DFT results

YNi3Al2 intermetallic (P6/mmm) by GGA-PBE => ΔEf -0.6 eV atom⁻¹